| formula | symmetry | method | volume per atom [Å³ per atom] |
|---|---|---|---|
| Cu2SnO5 | P1 | r2SCAN+rVV10 | 11.4 |
| HgGa2S2 | P-3m1 | r2SCAN+rVV10 | 22.2 |
| CsAgMoS4 | P2 | r2SCAN+rVV10 | 31.0 |
| InSn3Sb | Imma | r2SCAN+rVV10 | 35.2 |
| FeSc2TaS6 | P3m1 | r2SCAN+rVV10 | 20.2 |
| La4As3 | I-43d | r2SCAN | 28.0 |
| VPdCuP2 | Pnma | r2SCAN+rVV10 | 13.5 |
| YInW2N6 | Pbcn | r2SCAN | 14.8 |